[LAK on r2SCAN geometries] InGaZnO₄ in the amorphous state, Zn atom (neighbours O at 1.96, 1.97, 2.01 and 2.17 Å; nearest metal Ga at 2.99 Å; 2.08 Å from the defect) at an O vacancy (charge +1; the missing O was bonded to 1 In, 1 Ga and 2 Zn; nearest metals Ga at 1.8 Å, Zn at 2.1 Å, Zn at 2.1 Å, In at 2.7 Å and In at 3.2 Å) (remark: a learned potential made the glass; this form is never the stable one in HSE06): net s spin on the atom (in its PAW sphere) = 0.015 electrons, net p spin on the atom (in its PAW sphere) = 0.015 electrons, net d spin on the atom (in its PAW sphere) = 0.011 electrons